Calculated properties

- Lu6Te2S (P2_1/c), (1 1 -1) facet: r2SCAN surface energy σ 1.02 J m⁻²